DFT results

1. orthorhombic SiSe2 [Ibam]: r²SCAN+D4 density ρ 3.62 g/cm^3, energy above the convex hull of competing phases 12 meV/atom [observed: density 3.65 g/cm³]
2. tetragonal Ti3Te2 [I4/mmm]: r²SCAN+D4 density ρ 5.93 g/cm^3, energy above the convex hull of competing phases 78 meV/atom, N(E_F) 0.67 per eV per atom
3. Sc3InN2 [P63/mmc]: r²SCAN+rVV10 density ρ 5.12 g/cm^3, energy above the convex hull of competing phases 7 meV/atom, atomization energy per atom 5.84 eV atom⁻¹, N(E_F) 0.34 per eV per atom
4. monoclinic Mo15Zr8TeO64 [Cm]: rev-vdW-DF2 density ρ 4.14 g/cm^3, energy above the convex hull of competing phases 24 meV/atom
5. BaY2O4 [Pnma]: r²SCAN+rVV10 density ρ 5.83 g/cm^3, energy above the convex hull of competing phases -38 meV/atom, atomization energy per atom 6.84 eV atom⁻¹
6. Ba3CeCr2O9 [P-3m1]: r²SCAN density ρ 6.54 g/cm^3, energy above the convex hull of competing phases 75 meV/atom, atomization energy per atom 5.71 eV atom⁻¹
7. monoclinic ScBiO4 [P2/c]: r²SCAN density ρ 6.97 g/cm^3, energy above the convex hull of competing phases 23 meV/atom, atomization energy per atom 5.08 eV atom⁻¹
8. rhombohedral MnGe2Te4 [R-3m]: r²SCAN+U+rVV10 density ρ 6.18 g/cm^3, energy above the convex hull of competing phases 17 meV/atom, N(E_F) 0.31 per eV per atom
9. orthorhombic AlZn3Y4 [Pmmm]: r²SCAN density ρ 5.25 g/cm^3, energy above the convex hull of competing phases 5 meV/atom, atomization energy per atom 3.47 eV atom⁻¹, N(E_F) 0.74 per eV per atom
10. orthorhombic barium hydride, spin-unpolarized: r²SCAN+rVV10 density ρ 4.25 g/cm^3, atomization energy per atom 2.96 eV atom⁻¹ [observed: BaH2 (orthorhombic, Pnma): density 4.16 g/cm³ (298 K)]
11. tetragonal Sn2AgLi2 [I41/amd]: r²SCAN+rVV10 density ρ 5.76 g/cm^3, energy above the convex hull of competing phases -28 meV/atom, atomization energy per atom 2.99 eV atom⁻¹, N(E_F) 0.22 per eV per atom
12. orthorhombic Cd2Sb2O7 (cadmium pyroantimonate) [Imma]: r²SCAN density ρ 7.04 g/cm^3, energy above the convex hull of competing phases 12 meV/atom, atomization energy per atom 4.00 eV atom⁻¹
13. cubic Y4As3 [I-43d]: r²SCAN density ρ 5.80 g/cm^3, energy above the convex hull of competing phases 108 meV/atom, atomization energy per atom 5.03 eV atom⁻¹, N(E_F) 0.86 per eV per atom
14. triclinic V8Sc7MnO32 [P1]: r²SCAN density ρ 4.28 g/cm^3, energy above the convex hull of competing phases 46 meV/atom, atomization energy per atom 6.32 eV atom⁻¹
15. orthorhombic CoAsS (cobalt sulfarsenide) [Pmn21]: r²SCAN density ρ 6.25 g/cm^3, energy above the convex hull of competing phases -65 meV/atom, atomization energy per atom 4.00 eV atom⁻¹ [observed: CoAsS (cobaltite, Pca21): density 6.33 g/cm³ (from specific gravity)]
16. tetragonal MoNb4Sb4 [I4/m]: r²SCAN density ρ 8.29 g/cm^3, energy above the convex hull of competing phases 11 meV/atom, atomization energy per atom 4.92 eV atom⁻¹, N(E_F) 0.43 per eV per atom
17. Mg2Pt5Ge [Cmmm]: r²SCAN density ρ 15.12 g/cm^3, energy above the convex hull of competing phases 8 meV/atom, atomization energy per atom 5.20 eV atom⁻¹, N(E_F) 0.16 per eV per atom
18. cubic Zr3HfBN3 [Pm-3m]: r²SCAN+rVV10 density ρ 8.44 g/cm^3, energy above the convex hull of competing phases 47 meV/atom, atomization energy per atom 7.38 eV atom⁻¹, N(E_F) 0.29 per eV per atom
19. monoclinic NbTe16Se7O56 [Cm]: HSE06+D3 density ρ 4.94 g/cm^3, energy above the convex hull of competing phases 62 meV/atom
20. orthorhombic Sc7GeS5 [Cmcm]: r²SCAN density ρ 3.77 g/cm^3, energy above the convex hull of competing phases 15 meV/atom, atomization energy per atom 5.41 eV atom⁻¹, N(E_F) 0.60 per eV per atom
21. hexagonal HfSbH [P-6m2]: r²SCAN density ρ 10.45 g/cm^3, energy above the convex hull of competing phases -82 meV/atom, atomization energy per atom 4.34 eV atom⁻¹
22. monoclinic TbSb3Se6 [P21/m]: r²SCAN+rVV10 density ρ 5.97 g/cm^3, energy above the convex hull of competing phases 11 meV/atom
23. Nb4SiC3 MAX phase: r²SCAN density ρ 7.19 g/cm^3, energy above the convex hull of competing phases 55 meV/atom, atomization energy per atom 7.27 eV atom⁻¹, N(E_F) 0.45 per eV per atom
24. B1 lanthanum antimonide: r²SCAN+rVV10 density ρ 6.21 g/cm^3, atomization energy per atom 5.03 eV atom⁻¹, N(E_F) 0.072 per eV per atom [observed: cohesive energy 913 kJ/mol (heats of formation)]